* WO2 [Fm-3m], temperature: 300: Boltzmann equation in the hybrid HSE06 average phonon broadening relative to mode frequency at 300 K from the BTE with the HSE06 hybrid functional 0.90 %, off-diagonal share of the lattice thermal conductivity at 300 K in an HSE06 BTE calculation 0.73 %